DFT results

pyrite-type SiN$_2$, Si-site Bi, 1 out of 16 | r2SCAN | M$_{tot}$ per cell: 1 μB | largest local magnetic moment (spin contribution): 0.149 μB
thortveitite-type In$_2$Ge$_2$O$_7$ (C2/m, monoclinic), In-site Er, 1 out of 6 | PBEsol | M$_{tot}$ per cell: 3 μB | largest local magnetic moment (spin contribution): 2.875 μB
SrAgBiSe$_3$ (P2$_1$/m, monoclinic), Bi-site Hf, 1 out of 4 | PBEsol (remark: doubtful) | M$_{tot}$ per cell: 0.180 μB | largest local magnetic moment (spin contribution): 0.069 μB
BaGd$_2$PdO$_5$ (P4/mbm, tetragonal), Ba-site Rb, 1 out of 4 | vdW-DF2 | M$_{tot}$ per cell: 55 μB | largest local magnetic moment (spin contribution): 6.740 μB